Computed values

With RPBE, we obtain for an isolated W adatom on Cu(100) with 25% Al in the top layer (remark: not checked against measurements; the adatom is metastable, as it's lower once it enters or rearranges the surface; functionals disagree on its spin; the added element's arrangement is assumed) a hopping diffusion barrier in the easiest direction of 0.698 eV.